Calculated properties

According to r²SCAN, an O atom (neighbours Ga at 1.86 Å (which has 5 O), Zn at 1.94 Å (4 O), In at 2.13 Å (5 O); 2.62 Å from the defect) at an O vacancy (charge 0; the missing O was bonded to 2 Ga and 1 Zn; nearest metals Zn at 1.6 Å, Ga at 1.8 Å, Ga at 1.8 Å, Zn at 3.2 Å and In at 3.4 Å) in a-InGaZnO4 (cooling rate 270 K/ps) (remark: such values missed their lab check; a learned potential made the glass) has a ¹⁷O quadrupolar coupling constant C_Q of -3.51 MHz and an EFG asymmetry parameter η of 0.81.